formula; space group; theory; result
BN₃Zr₄; Pm3̄m; r2SCAN; "superconducting gap 0.81 meV; gap spread 62 %; London penetration depth 47 nm; coherence length 110 nm; Sommerfeld coefficient with phonon enhancement 8.9 mJ/(K² mol of formula units); states of both spins at Fermi level 0.29 per eV per atom"
HfN₂Sc; P4/mmm; r2SCAN; "superconducting gap 0.12 meV; gap spread 130 %; London penetration depth 34 nm; coherence length 1300 nm; Sommerfeld coefficient with phonon enhancement 2.7 mJ/(K² mol of formula units); states of both spins at Fermi level 0.20 per eV per atom"
Al₅Au₂Sr; Immm; r2SCAN; "superconducting gap 0.018 meV; London penetration depth 47 nm; coherence length 7000 nm; Sommerfeld coefficient with phonon enhancement 6.8 mJ/(K² mol of formula units); states of both spins at Fermi level 0.27 per eV per atom; plasma energy 4.9 eV"
Ba₂Bi; I4/mmm; PBEsol with spin–orbit coupling; "superconducting gap 0.081 meV; London penetration depth 130 nm; coherence length 480 nm; Sommerfeld coefficient with phonon enhancement 7.2 mJ/(K² mol of formula units); states of both spins at Fermi level 0.67 per eV per atom; plasma energy 1.8 eV"
RhSi₃Th; I4mm; PBEsol with spin–orbit coupling; "superconducting gap 0.027 meV; London penetration depth 60 nm; coherence length 3100 nm; Sommerfeld coefficient with phonon enhancement 5.4 mJ/(K² mol of formula units); states of both spins at Fermi level 0.33 per eV per atom; plasma energy 3.9 eV"
C₂OZr₃; C2/m; r2SCAN; "superconducting gap 0.13 meV; London penetration depth 48 nm; coherence length 750 nm; Sommerfeld coefficient with phonon enhancement 5.4 mJ/(K² mol of formula units); states of both spins at Fermi level 0.27 per eV per atom; plasma energy 4.9 eV"
La₂NiPt₃Si₄; P4̄m2; PBEsol with spin–orbit coupling; "superconducting gap 0.55 meV; gap spread 68 %; London penetration depth 66 nm; coherence length 91 nm; Sommerfeld coefficient with phonon enhancement 25 mJ/(K² mol of formula units); states of both spins at Fermi level 0.62 per eV per atom"
SrZr4Se8; R-3m; r2SCAN; "superconducting gap 0.10 meV; London penetration depth 88 nm; coherence length 640 nm; Sommerfeld coefficient with phonon enhancement 17 mJ/(K² mol of formula units); states of both spins at Fermi level 0.38 per eV per atom; plasma energy 2.7 eV"